Calculated properties

Calculations on lateral F diffusion within the coincidence-lattice interface of Rh(111) on Ti-terminated TiN(111) (matched at 16:13 surface cells, rotated by 13.9°, TiN strained by -0.4% and -0.4%) with RPBE (remark: the same calculation in r2SCAN missed its lab check; an idealized interface) yield a migration energy of the F–vacancy pair on Rh sites along [-101] of 2.15 eV, a migration energy of the F–vacancy pair on Rh sites along [1-21] of 2.15 eV, a F_i migration barrier, [-101] direction of 1.69 eV and a F_i migration barrier, [1-21] direction of 1.69 eV.